{"formula": "cluster of 2 Co atoms on Si(111) with each top Si atom bonded to one CH₃", "case": "most stable structure located, not reacted with the substrate", "xc": "HSE06+D3(BJ)//r2SCAN+rVV10", "remark": "the same calculation in r2SCAN+rVV10 missed its lab check; may include a change of the surface itself; an atom lies within the surface; a much lower form may have been missed; the flat form isn't level", "binding energy per atom against free atoms (positive if bound) [eV]": 2.31}